transition-state theory on rev-vdW-DF2//r2SCAN+rVV10 (no better than guessing on published processes) run on pristine Mo(110) compared to a-SiO₂ with a surface OH density of 4.1 per nm², initial uptake of tetrakis(dimethylamido)titanium with no inhibitor, precursor at 10 Pa (remark: this method missed its lab check on sticking probabilities; first steps on ideal surfaces, not a film's selectivity; one patch of a glass that a learned potential made; the slab has a lower form; this approach missed its lab check on selectivity; uptake on Mo(110) may be too high; uptake on SiO2 may be too high) finished: log10 of the uptake selectivity for Mo(110) over SiO₂ (ratio of rates) at 150 °C = 0.0, log10 of the uptake selectivity for Mo(110) over SiO₂ (ratio of rates) at 250 °C = 0.4, log10 of the uptake selectivity for Mo(110) over SiO₂ (ratio of rates) at 350 °C = 1.8